DFT results

* AlH2(N(CH3)3)* on mixed Al/Co-terminated CoAl(110): optB88-vdW//rev-vdW-DF2 (remark: the same calculation in rev-vdW-DF2 missed its lab check) formation energy taking Al(s), CH4(g), NH3(g) and H2(g) as the reference states -0.25 eV
* near-interfacial H_i defect in an a-Al2O3/a-InGaZn4O7 stack, host a-Al2O3, depth from interface 1: 0.8 Å, bonded neighbors: 1 O at q = +1, 1 Ga at q = -1, Fermi level: VBM of a-InGaZn4O7, reservoir: H2 molecules: r2SCAN (remark: one site in one model; not checked against measurements) defect formation energy in charge state +1 -1.73 eV
* interstitial Cl in amorphous In-Ga-Zn oxide (In:Ga:Zn = 1:1:2), at a site where it rests at charge -1 as a chloride ion, with Cl bonded to Zn at 2.31 Å, Zn at 2.62 Å, Fermi level at the conduction band minimum, against ½Cl2: r2SCAN (remark: a learned potential made the glass; not checked against measurements; one site in one model) formation energy in charge state -1 -1.05 eV
* O adsorbed on the Co/Si-terminated CoSi(100) surface with 15.4 preadsorbed Si atoms per nm², supercell area of 1.17 nm²: optB88-vdW//rev-vdW-DF2 (remark: the same calculation in rev-vdW-DF2 missed its lab check on clean surfaces) E_f (vs. H2O(g), H2(g)) -1.51 eV, change in adsorbate binding energy from the clean surface (positive = weakened, negative = strengthened) -0.93 eV